First-principles data

Si3N4 on Si(111), N atom (bonded to 2 H at 1.03 to 1.04 Å and 2 Si at 1.82 to 1.83 Å; bonded to the added H; 3.0 Å into the amorphous Si3N4 from the interface) at interstitial H (charge +1; 3.3 Å into the amorphous Si3N4 from the interface) in a stack by PBEsol ΔSCF on HSE06 geometries (remark: atoms' shifts narrowly missed their lab check; one small model of the interface) => N 1s core-level shift with respect to the mean binding energy in the interior of a-Si3N4 without the defect 2.74 eV, initial-state term of the N 1s XPS chemical shift, measured from the mean peak position within the amorphous Si3N4 layer of the model without the defect 2.32 eV, ΔBE(N 1s), final-state component, w.r.t. avg. BE inside defect-free a-Si3N4 0.42 eV
pristine (0001) facet of β-phase Si3N4, N atom (bonded to 2 C and Ta; one of 3 alike) of intact adsorbed Ta(NMe2)5, coverage 0.67 per nm² by PBEsol ΔSCF on r²SCAN+rVV10 geometries (remark: not checked against measurements; the surface is metastable, as it has a lower form; at best metastable, as a reacted form is lower) => N 1s binding energy shift with respect to N bonded to 2 C and Ta in gaseous pentakis(dimethylamido)tantalum, average of 5 such atoms 1.22 eV